{"compound": "gas-phase dissociation SiH3(OSiMe3) → SiH2(OSiMe3) + H", "method": "PBE0-D3(BJ)//ωB97X-D3(BJ)", "remark": "not checked against measurements", "0 K bond dissociation energy [eV]": 3.73}
{"compound": "reaction MoO2Cl2(AsH3)(g) → MoO2Cl(AsH3)(g) + Cl(g)", "method": "PBE0-D3(BJ)//ωB97X-D3(BJ)", "remark": "not checked against measurements", "0 K bond dissociation energy [eV]": 3.38}
{"compound": "Cu(CO) + CO dissociation channel of the isolated Cu(CO)2 molecule", "method": "B2GP-PLYP-D3(BJ)//ωB97X-D3(BJ)", "remark": "not checked against measurements", "0 K bond dissociation energy [eV]": 1.24}
{"compound": "Zn(SH) + SH dissociation channel of the isolated Zn(SH)2 molecule", "method": "PBE0-D3(BJ)//ωB97X-D3(BJ)", "remark": "not checked against measurements", "0 K bond dissociation energy [eV]": 3.52}
{"compound": "reaction NBr2(g) → NBr(g) + Br(g)", "method": "B2GP-PLYP-D3(BJ)//ωB97X-D3(BJ)", "remark": "not checked against measurements", "0 K bond dissociation energy [eV]": 1.51}
{"compound": "reaction HfOF(g) → HfO(g) + F(g)", "method": "ωB97M-V//ωB97X-D3(BJ)", "remark": "not checked against measurements", "0 K bond dissociation energy [eV]": 5.71}
{"compound": "gas-phase dissociation HfCp(NMe2) → Hf(NMe2) + Cp", "method": "B2GP-PLYP-D3(BJ)//ωB97X-D3(BJ)", "remark": "not checked against measurements", "0 K bond dissociation energy [eV]": 4.25}
{"compound": "the gas-phase dissociation (SiMeCl2)2 → CH3SiCl2SiCl2 + CH3", "system": "parent molecule: 1,1,2,2-tetrachloro-1,2-dimethyldisilane", "method": "B2GP-PLYP-D3(BJ)//ωB97X-D3(BJ)", "remark": "not checked against measurements", "0 K bond dissociation energy [eV]": 3.75}
{"compound": "reaction RuF(CO)2(g) → Ru(CO)2(g) + F(g)", "method": "CCSD(T)//ωB97X-D3(BJ)", "remark": "not checked against measurements", "0 K bond dissociation energy [eV]": 4.71}
{"compound": "gas-phase dissociation CF2=CFCH=CH2 → CH2CHCCF2 + F", "system": "parent molecule: 1,1,2-trifluoro-1,3-butadiene", "method": "CCSD(T)//ωB97X-D3(BJ)", "remark": "not checked against measurements", "0 K bond dissociation energy [eV]": 4.86}
{"compound": "the gas-phase dissociation MoSCl4 → MoCl4 + S", "method": "ωB97M-V//ωB97X-D3(BJ)", "remark": "not checked against measurements; unsure, as CCSD(T) disagrees", "0 K bond dissociation energy [eV]": 2.43}
{"compound": "the gas-phase dissociation RhFCl → RhF + Cl", "method": "B2GP-PLYP-D3(BJ)//ωB97X-D3(BJ)", "remark": "not checked against measurements", "0 K bond dissociation energy [eV]": 3.47}